- UCrBr6 (C2/m): r2SCAN+U+rVV10 volume per atom 31.5 Å³/atom